Computed values

## monoclinic F6 H4 O4 P1 Sb1 (C2/c)
r2SCAN+rVV10 results
Sb 5s orbital occupancy per atom: 0.6
normalized first moment of the occupied Sb 5s projected density of states about the VBM: -7.54 eV
Sb 5p orbital occupancy per atom: 0.8
normalized first moment of the occupied Sb 5p projected density of states about the VBM: -4.33 eV
H 1s orbital occupancy per atom: 0.3
normalized first moment of the occupied H 1s projected density of states about the VBM: -6.90 eV

## rhombohedral Ni4 Pt3 (R3)
r2SCAN results
Ni 3d orbital occupancy per atom: 8.7
occupied Ni 3d band center relative to the Fermi level: -2.15 eV
Pt 5d orbital occupancy per atom: 9.0
occupied Pt 5d band center relative to the Fermi level: -3.86 eV

## monoclinic Ga1 Te1 (C2/m)
r2SCAN+rVV10 results
Ga 4s orbital occupancy per atom: 1.2
normalized first moment of the occupied Ga 4s projected density of states about the VBM: -6.84 eV
Ga 4p orbital occupancy per atom: 1.9
Te 5s orbital occupancy per atom: 1.7
normalized first moment of the occupied Te 5s projected density of states about the VBM: -11.26 eV
Te 5p orbital occupancy per atom: 4.2

## monoclinic Al1 Li1 Na1 O12 P3 Ti1 (C2)
r2SCAN results
O 2p orbital occupancy per atom: 5.1
normalized first moment of the occupied O 2p projected density of states about the VBM: -3.02 eV

## triclinic Cr4 Ir7 Rh1 (P-1)
r2SCAN results
Cr 3d orbital occupancy per atom: 5.0
occupied Cr 3d band center relative to the Fermi level: -2.30 eV
Rh 4d orbital occupancy per atom: 8.2
occupied Rh 4d band center relative to the Fermi level: -3.45 eV
Ir 5d orbital occupancy per atom: 7.9
occupied Ir 5d band center relative to the Fermi level: -3.76 eV

## orthorhombic C₉H₁₁ClCuN₆ (Pmn2₁)
r2SCAN+rVV10 results
H 1s orbital occupancy per atom: 0.7
normalized first moment of the occupied H 1s projected density of states about the VBM: -7.26 eV
Cl 3p orbital occupancy per atom: 5.7
normalized first moment of the occupied Cl 3p projected density of states about the VBM: -1.89 eV

## trigonal Br8 Co2 Na1 Rb3 (P-3m1)
r2SCAN+U+rVV10 results
Rb 4p orbital occupancy per atom: 6.0
normalized first moment of the occupied Rb 4p projected density of states about the VBM: -9.46 eV
Co 3d orbital occupancy per atom: 7.3
normalized first moment of the occupied Co 3d projected density of states about the VBM: -2.99 eV
Br 4p orbital occupancy per atom: 5.7
normalized first moment of the occupied Br 4p projected density of states about the VBM: -1.30 eV

## CsLiHfSe3 (P21/m)
r2SCAN+rVV10 results
Cs 5p orbital occupancy per atom: 6.0
normalized first moment of the occupied Cs 5p projected density of states about the VBM: -8.22 eV
Hf 5d orbital occupancy per atom: 2.6
Se 4p orbital occupancy per atom: 4.9
normalized first moment of the occupied Se 4p projected density of states about the VBM: -1.95 eV